formula  symmetry  theory  result  experimental value
Cs2NiAuO4  Fdd2, no. 43  r2SCAN+U+rVV10  hole effective mass along the a axis 1.2 m0; effective mass of holes in the b direction 2.8 m0; hole eff. mass (c direction) 17 m0  -
MnSeO3  P21/c, no. 14  r2SCAN+U  formation energy from the elements -1.45 eV/atom  MnSeO3 (amorphous): formation enthalpy = -165.9 kcal/mol (298 K, solution calorimetry)
Pd8Zn3As2  Cmmm, no. 65  DFT-r2SCAN  As-site V_zz 4.38 ×10²¹ V/m²; quadrupole asymmetry parameter for arsenic 0.61; magnitude of e²qQ/h at the As site 32.9 MHz; highest nuclear quadrupole resonance frequency of arsenic 17.5 MHz  -
Li2ZrS3  C2/m, no. 12  DFT-HSE06  calculated band-gap energy 2.32 eV  -
C4H9NaO7  P-1, no. 2  r2SCAN+rVV10  K/G 3.09; longitudinal elastic wave velocity (v_l) 4.46 km/s; transverse acoustic velocity 2.12 km/s; Debye-averaged speed of sound 2.39 km/s; T_D 341 K; minimum lattice thermal conductivity 1.1 W/mK  -
MgZnTe2  R3m  r2SCAN+rVV10  number of electrons in occupied 3d states per Zn atom 10; DOS-weighted average of E − E_VBM over occupied Zn 3d states -6.54 eV; number of electrons in occupied 5s states per Te atom 1.9; DOS-weighted average of E − E_VBM over occupied Te 5s states -10.52 eV; number of electrons in occupied 5p states per Te atom 5.2; DOS-weighted average of E − E_VBM over occupied Te 5p states -1.88 eV  -
K2Sm2NpSe6  C2/m  r2SCAN+rVV10  energy separation to the next valence band of the same spin 0.00 eV  -
CaPt2Sn4  Pnma, no. 62  DFT-r2SCAN  number of electrons in occupied 5d states per Pt atom 9.1; occupied Pt 5d band center relative to the Fermi level -3.97 eV; number of electrons in occupied 5s states per Sn atom 1.5; occupied Sn 5s band center relative to the Fermi level -7.60 eV; number of electrons in occupied 5p states per Sn atom 2.7; occupied Sn 5p band center relative to the Fermi level -3.75 eV  -